Compound	Symmetry	Method	Result
Pb2ZrHfO6	P4mm	vdW-DF-C09	ΔE_f -2.78 eV per atom
CoVO4	Cmmm	PBE	ΔE_f -1.69 eV per atom
MgSnBi2	R3m	PBEsol	crystallographic density D_x 7.594 g/cc; mean nearest-neighbour distance 3.062 Å; a 4.610 Å; unit cell dimension c 20.00 Å; average distance from the Mg site to its 4 nearest neighbors 3.063 Å
GaPbTe	R-3m	rev-vdW-DF2	a 3.962 Å; unit cell dimension c 42.70 Å; crystallographic density D_x 6.944 g/cc; mean nearest-neighbour distance 2.739 Å; minimum distance from Ga to its nearest neighbors 2.670 Å; d_max from Ga to its first coordination shell 2.875 Å